Simulation summary

1. monoclinic BaAg9 [C2/m]: PBEsol B0 73 GPa
2. monoclinic BaLaThCu3Sb4 [Cc]: r2SCAN+rVV10 B0 72 GPa